Within r2SCAN on HSE06 geometries, Si on B's site next to a vacancy of N in h-BN in P63/mmc (at the measured lattice, charge -1, spin 1/2, about C2 symmetry, nucleus: B with 3 N at 1.45 to 1.48 Å, 3.58 Å from the atom with the most spin) (remark: in a test radical the isotropic part was over 25% off the all-electron value) is found to have an isotropic hyperfine parameter a for ¹¹B of 1.45 MHz and a ¹¹B anisotropic hyperfine constant b (A∥ = a + 2b) of 1.13 MHz.